HSE06+D3(BJ) predicts that a 2D form of NbMoSe3Te (Pmn21) (3 monolayers) has a calculated band gap of 0.0 eV.
r²SCAN predicts that Co substituting for Mo in CuMoO4-III (P-1) (1 in 4) (remark: not the ground state) has a cell length a of 4.595 Å, a lattice parameter b of 4.833 Å, a cell parameter along the c axis of 5.720 Å, an average bond length at the dopant site (6 nearest neighbors) of 1.868 Å and a change in average atomic volume of -5.550 %.
PBEsol+SOC predicts that Au substituting for Ti in anatase TiO2 (I41/amd) (1 in 10) has a net μ_spin per cell of 0.989 μ_B, a maximum local spin moment of 0.366 μ_B and a largest single-atom μ_orb (magnitude) of 0.222 μ_B.
r²SCAN+rVV10 gives Ru2PtNiAl4(110) (P4/mmm) (thickness t = 8.5 Å) a calculated band gap of 0.0 eV.
r²SCAN gives Mn substituting for Pd in TaPd (P4/nmm) (1 in 16) a substitution energy of 1.6 eV.
r²SCAN gives Hf3GaN (Cmcm) a formation enthalpy of -1.1 eV per atom.
r²SCAN+SOC predicts that ordered Hf0.5Ti0.5Ag(110) (P4mm) (thickness t = 4.7 Å) has an average DOS within approximately ±0.2 eV of the Fermi level of 1.184 states/eV per atom.
LDA gives beta-RbCrCl3(110) (C2/m) (thickness t = 12.0 Å) (remark: not the ground state) an ionisation energy of 3.7 eV.
HSE06 predicts that a (101) film of Ru2PtAl3 (about 11 Å thick ({310} on the underlying cubic axes), with Si for the outermost Al) has an average DOS within approximately ±0.2 eV of the Fermi level of 0.295 states/eV per atom.
HSE03 predicts that a (001)-oriented surface of strontium tellurate (SrTeO4) (C2/c) (thickness t = 4.1 Å) has a conduction band minimum below the vacuum level of 3.8 eV.
PBEsol predicts that Sc2InGa4AlAs8 (Pm) has a m_e* of 0.07 mₑ.
LDA predicts that CdSiSbAs (I212121) has an atomic volume of 26 Å³ per atom.
mTASK predicts that a neutral chlorine vacancy in potassium hexachloromanganate(II) (K4MnCl6) (Im-3m) (44-atom simulation cell) has a net μ_spin per cell of 21 μ_B and a maximum local spin moment of 4.784 μ_B.
r²SCAN gives a zinc atom occupying a nickel lattice site (site 3 of 3) in Mn2Ni5Ge (Pbam) (sublattice concentration 1/20) a substitution energy of 0.2 eV.
HSE06 predicts that a tin atom occupying a silicon lattice site in Co3Si (P63/mmc) (sublattice concentration 1/6) (remark: doubtful: the cell isn't fully relaxed) has an average DOS within approximately ±0.4 eV of the Fermi level of 0.297 states/eV per atom, a DOS spin polarization near E_F of -15.03 %, a net μ_spin per cell of 31.62 μ_B and a maximum local spin moment of 1.901 μ_B.
optB88-vdW+U predicts that a bismuth atom occupying a selenium lattice site (site 2 of 3) in Cd2Zn4S3Se3 (Pmm2) (sublattice concentration 1/6) has a calculated largest E_g near the Fermi energy of 0.319 eV and a calculated HOMO-LUMO gap of 0.000 eV.
rVV10 gives Hf3V2S10 (C2/m) a lowest optical-branch frequency at the BZ center (negative for an imaginary mode) of 40.47 1/cm.
r²SCAN predicts that Sr2Au4ZnAl3 (C222) has a cell length a of 6.436 Å, a lattice parameter b of 6.463 Å and a cell parameter along the c axis of 10.24 Å.
HSE06 gives a bismuth atom occupying a selenium lattice site (site 2 of 2) in ordered CdSe0.75Te0.25 (P-4m2) (sublattice concentration 1/12) (remark: doubtful) a calculated largest E_g near the Fermi energy of 0.403 eV, a net μ_spin per cell of 1 μ_B and a maximum local spin moment of 0.321 μ_B.
r²SCAN+D3(BJ) predicts that a 2D form of HfTaS2Se2 (C2/m) (4 monolayers) has an average nearest-neighbor distance of 2.530 Å, a separation of the outermost nuclei along the surface normal of 21.79 Å and an average interlayer spacing of 6.157 Å.
PBEsol predicts that NbPt3Al2(101) (P4/mmm) (thickness t = 10.9 Å) has a workfunction of 4.6 eV.
PBEsol predicts that a (110)-oriented surface of carbon nitride imide (HC2N3) (thickness t = 3.9 Å) has a conduction band minimum below the vacuum level of 3.9 eV.
r²SCAN predicts that an arsenic atom occupying a selenium lattice site (site 2 of 4) in TlSbSe2 (P1) (sublattice concentration 1/24) has a substitution energy of 1.6 eV.
AM05 predicts that a neutral Ta-on-Ti antisite in TiTaNb2C3 (R3m) (28-atom cell, from the pure elements) (remark: doubtful: it includes the strain energy of another functional's geometry) has an E_form of 0.2 eV.